Simulation summary

Compound  Space group  Case  Method  Remark  Result  experiment
Ni  Fm$\bar{3}$m  -  GGA-PBE  -  net magnetization 0.66 μB/atom  saturation moment per atom = 0.6 μB (fcc)
CuPt-ordered GaAs$_{0.5}$Sb$_{0.5}$  R3m  -  MS2  -  average DOS within approximately ±0.2 eV of the Fermi level 0.016 states/eV per atom  -
Ir3CoAl6  P3m1  -  PET-OMat-S (machine-learned potential)  -  elastic stiffness constant C$_{44}$ 65.91 GPa  -
europium copper manganese phosphide Eu$_{2}$Cu$_{9}$Mn$_{3}$P$_{7}$  Pm  -  PBE+U  -  net magnetization 0.49 μB/atom  -
LiSbTe$_{2}$  C2  -  LDA  doubtful: the gap is so narrow that the bands may be inverted  electron effective mass 0.18 m0  -
potassium thallium aluminum fluoride KTlAl$_{2}$F$_{8}$  Cmmm  ε$_{biax}$ = +2% in the (001) plane  GGA-PBEsol  -  longest K–neighbour distance in the first coordination sphere 2.910 Å; strain along the (001) plane normal -0.851 %  -
PbSiO$_{4}$  Cmmm  -  GGA-PBE  -  volume 11.3 A^3/atom  -
SnGeBi4Te8  -  sheet  GGA-PBE  -  directionally averaged hole effective mass (harmonic mean) 0.688 m0  -
copper tin oxide CuSnO$_{2}$  P4/nmm  -  MACE-MPA-0 (machine-learned potential)  -  incompressibility 58 GPa  -
Ta3Ru2Rh2Co5  Pmm2  +1.5% biaxial strain in the (001) plane  MACE-MPA-0 (machine-learned potential)  -  elastic strain energy 5.770 meV/atom; mean in-plane stress (negative in compression) 4.373 GPa  -
W-Ta compound WTa$_{6}$  Fmmm  -  PET-OMat-S (machine-learned potential)  -  min. optical phonon freq. at Γ (imag. as negative) 33.14 cm^-1  -
Al4TeSeS2  P3m1, trigonal  P3m1 configuration, 25% heteroatomic pairs  HSE06@PBE  -  calculated VBM–CBM gap 0.99 eV  -